Calculated properties

Q: What does DFT-LDA give for the (11-20) surface of Cd2Hg2SSe3 in P3m1 (8.6 Å film) (remark: doubtful: it includes the strain energy of another functional's geometry)?
A: The γ$_{surf}$ is 0.4 J/m2.

Task: estimate the optB88-vdW result for Al$_5$N$_2$AsSb$_2$ in Imm2, orthorhombic.
Answer: electronic density of states near the Fermi level (within about 0.4 eV) 0.212 states/eV per atom

Task: estimate the PBEsol+DMFT result for a Ga substitutional on Ti in AlB2-type titanium diboride in P6/mmm, hexagonal (1 in 8).
Answer: largest lasting magnetic moment of any d shell in the paramagnetic regime 0.021 μB and instantaneous d-shell moment (maximum over sites) 1.557 μB

Q: What does DFT (r2SCAN) give for YRh$_2$B$_2$C (100) in I4/mmm, tetragonal (9.4 Å film)?
A: The electronic density of states near the Fermi level (within about 0.2 eV) is 0.272 states/eV per atom.